DFT results

formula & space group & system & method & remark & result \\
\hline
K2NiF4-type Ca2O4Si & I4/mmm & Au replacing Si, 1 in 5 & r2SCAN & - & total spin magnetic moment of the cell 1 Bohr magnetons; maximum spin magnetic moment on a single atom 0.443 Bohr magnetons \\
pyrite-type PbO2 & Pa-3 & Ru substituting for Pb, 1 in 8 & AM05 & doubtful: the moment doesn't fit the electron count, so bands are partly filled on this k-mesh & total spin magnetic moment of the cell 2.47 Bohr magnetons; maximum spin magnetic moment on a single atom 1.519 Bohr magnetons \\
Co3Cu2RuTi6 & P4mm & Ag replacing Ru, 1 in 4 & PBEsol & doubtful: two programs disagree under PBEsol & total spin magnetic moment of the cell 2.089 Bohr magnetons \\
ferroelectric LiTaO3 & R3c & In substituting for Ta, 1 in 8 & r2SCAN+rVV10 & - & total spin magnetic moment of the cell 2 Bohr magnetons; maximum spin magnetic moment on a single atom 0.499 Bohr magnetons \\
MgZn3S4 & P-43m & As substituting for S, 1 in 16 & LDA+U & - & total spin magnetic moment of the cell 1 Bohr magnetons; maximum spin magnetic moment on a single atom 0.305 Bohr magnetons \\
Al2Ga4N5P & R3 & O replacing N (site 3 of 3), 1 in 10 & LDA & doubtful & total spin magnetic moment of the cell 0.244 Bohr magnetons; maximum spin magnetic moment on a single atom 0.039 Bohr magnetons \\
Sn3U & P4/mmm & neutral vacant U site, 32-atom cell & PBEsol & doubtful & total spin magnetic moment of the cell 2.283 Bohr magnetons \\
Al2B5N7 & Cm & neutral vacant B site (site 1 of 3), 42-atom cell & HLE16 & - & total spin magnetic moment of the cell 3.001 Bohr magnetons; maximum spin magnetic moment on a single atom 0.858 Bohr magnetons \\
RbSb2TlZn2 & P-3m1 & neutral vacant Zn site, 24-atom cell & r2SCAN & doubtful: the moment doesn't fit the electron count, so bands are partly filled on this k-mesh & total spin magnetic moment of the cell 1.379 Bohr magnetons; maximum spin magnetic moment on a single atom 0.135 Bohr magnetons \\
Al2N3Sc & I-4m2 & Fe replacing Al, 1 in 10 & PBEsol & - & total spin magnetic moment of the cell 5 Bohr magnetons; maximum spin magnetic moment on a single atom 3.395 Bohr magnetons \\
BrCl2Cs3 & P-3m1 & Se replacing Br, 1 in 4 & EV93 & - & total spin magnetic moment of the cell 1.009 Bohr magnetons; maximum spin magnetic moment on a single atom 0.520 Bohr magnetons \\
Na2BeS2 & C2/c & P substituting for S, 1 in 12 & mBJ & - & total spin magnetic moment of the cell 1 Bohr magnetons; maximum spin magnetic moment on a single atom 0.370 Bohr magnetons \\
RbMnO2 & P-1 & neutral Rb vacancy (7-fold site), 24-atom cell & PBEsol & not the ground state & total spin magnetic moment of the cell 23 Bohr magnetons; maximum spin magnetic moment on a single atom 3.205 Bohr magnetons \\
layered antiperovskite I2Na4O & - & Te replacing I, 1 in 10 & rMS-RPBEl & - & total spin magnetic moment of the cell 1 Bohr magnetons; maximum spin magnetic moment on a single atom 0.150 Bohr magnetons \\
CaSi2O5 & P-1 & Ga substituting for Si (site 5 of 5), 1 in 8 & SCAN+rVV10 & - & total spin magnetic moment of the cell 1 Bohr magnetons; maximum spin magnetic moment on a single atom 0.544 Bohr magnetons \\
monoclinic O3W & P2_1/c & Ga replacing W (site 1 of 2), 1 in 8 & PBEsol & doubtful & total spin magnetic moment of the cell 3 Bohr magnetons \\
SiO2 & P1 & Fe substituting for Si (site 4 of 4), 1 in 8 & MVS & - & total spin magnetic moment of the cell 4 Bohr magnetons; maximum spin magnetic moment on a single atom 3.357 Bohr magnetons \\
RuOsTe4 & P2/m & neutral Te-on-Os antisite, 24-atom cell & r2SCAN & doubtful: the moment doesn't fit the electron count, so bands are partly filled on this k-mesh & total spin magnetic moment of the cell 0.609 Bohr magnetons; maximum spin magnetic moment on a single atom 0.094 Bohr magnetons \\
CsFeMo2O8 & P-3 & neutral Cu interstitial, 36-atom cell & r2SCAN+rVV10 & not the ground state & total spin magnetic moment of the cell 14 Bohr magnetons; maximum spin magnetic moment on a single atom 3.928 Bohr magnetons \\
ordered InSe0.75S0.25 & - & P replacing S (site 2 of 2) in a sheet, 1 in 4 & PBEsol & - & total spin magnetic moment of the cell 1 Bohr magnetons; maximum spin magnetic moment on a single atom 0.286 Bohr magnetons \\
GaS8Ti2V2 & Imm2 & Sn replacing Ti, 1 in 4 & HSE06 & doubtful: the run may have ended in a false, metastable or unconverged electronic or spin state & total spin magnetic moment of the cell 6 Bohr magnetons; maximum spin magnetic moment on a single atom 2.037 Bohr magnetons \\
CdHgMg2Se4 & P3m1 & Li replacing Cd, 1 in 4 & HSE06 & doubtful & total spin magnetic moment of the cell 0.000 Bohr magnetons; maximum spin magnetic moment on a single atom 0.000 Bohr magnetons \\
CuKSe & P6_3/mmc & P replacing Se, 1 in 8 & HSE06 & doubtful: a missing or small moment may come from starting with too little spin, or none & total spin magnetic moment of the cell 0.000 Bohr magnetons; maximum spin magnetic moment on a single atom 0.000 Bohr magnetons \\
Al5CoCu2Ni2 & P4mm & Zn replacing Al (next to 6 Al, 4 Co and 4 Cu), 1 in 20 & PBEsol & doubtful & total spin magnetic moment of the cell 1.517 Bohr magnetons \\